amorphous Ga-Zn mixed oxide with a molar Ga-to-Zn ratio of 1:5, Zn atom (neighbours O at 1.90, 1.94, 1.98 and 2.11 Å; nearest metal Zn at 2.92 Å; 2.33 Å from the defect) at interstitial H (charge +1; as a hydroxyl; nearest metals Zn at 2.3 Å, Zn at 2.4 Å, Zn at 2.4 Å, Ga at 2.6 Å and Zn at 3.1 Å) by LAK ΔSCF on r2SCAN geometries (remark: not checked against measurements; a learned potential made the glass; includes a lasting rearrangement of the glass; without the cell's charged background, about 0.2 eV higher per unit of positive charge) -> core-level Zn 2p binding-energy shift (relative to its element's mean in the defect-free film) -0.08 eV